DFT results

When La2MnFeO6 [Fm-3m] is calculated with DFT (PBE) (remark: doubtful), the ΔE_f is -2.4 eV/atom.

We ran PET-OMAD-S+D3(BJ) (machine-learned potential) on ordered Na₀.₅Li₀.₅NbO₃ [R3] (at 6 GPa) and found that its cell volume per atom is 11 Å^3/atom.